When the band of the O-H stretch of OH bonded to Hf and Si (one mode per cell) at the reacting site before the step O-Hf(OMe)3* → O-HfH(OMe)2* + H2C=O (earlier: Hf(OMe)4 monomer binds at O-H and loses OMe as MeOH) on alpha-cristobalite SiO₂ (101) surface carrying 4.9 × 10¹⁴ single silanols/cm² (cell area 1.6 nm²) is calculated with rev-vdW-DF2 (remark: not checked against measurements), the IR intensity per cell with the field normal to the surface is 14 km/mol.